orthorhombic Co₄Sb₃As (space group Pmm2) was studied in DFT-r2SCAN, where its occupation n_3d per Co atom equals 8.0, its band center ε_3d − EF of occupied Co states equals -1.78 eV, its occupation n_5s per Sb atom equals 1.6, its band center ε_5s − EF of occupied Sb states equals -10.00 eV, its occupation n_5p per Sb atom equals 3.4 and its band center ε_5p − EF of occupied Sb states equals -4.02 eV.
monoclinic Sr₂ZnB₂O₆ (space group C2/m) was studied in DFT-r2SCAN, where its average net Bader charge per Sr atom equals 1.64 e, its average net Bader charge per Zn atom equals 1.41 e, its average net Bader charge per B atom equals 2.39 e and its average net Bader charge per O atom equals -1.58 e.
Within DFT-r2SCAN, NbCuGe (space group P4/nmm) is found to have an interband imaginary permittivity ε″ at 0.5 eV of 56, an interband imaginary permittivity ε″ at 0.75 eV of 51, an interband imaginary permittivity ε″ at 1 eV of 41, an interband imaginary permittivity ε″ at 1.25 eV of 33, an interband imaginary permittivity ε″ at 1.5 eV of 26 and an interband imaginary permittivity ε″ at 2 eV of 22.
orthorhombic Cu₃ZrHf (space group Cmcm) was studied in DFT-r2SCAN, where its net spin magnetic moment including spin–orbit interaction equals 0.24 μB per formula unit.
Within DFT-r2SCAN, trigonal Al₂Zn₂Li₅ (space group P3̄m1) is found to have an electronic density of states at the Fermi level N(EF) of 0.26 per eV per atom.
monoclinic GaBa₂GeAs (space group P2₁/m) was studied in r2SCAN+rVV10, where its elastic tensor component C44 equals 22.1 GPa, its elastic tensor component C55 equals 8.1 GPa, its elastic tensor component C66 equals 13.1 GPa, its elastic tensor component C15 equals -7.5 GPa, its elastic tensor component C25 equals -2.0 GPa and its elastic tensor component C35 equals 6.0 GPa.
Within r2SCAN+rVV10, monoclinic PuNaKSe₃ (space group P2₁/m) is found to have a magnetization M of 0.67 μB per atom.
Within DFT-r2SCAN, monoclinic Pd₃Sr₂Ba₂ (space group C2/m) is found to have a ρλ product along the least favorable axis of 54.3 ×10⁻¹⁶ Ω m² and a spin polarisation of the current of 5 %.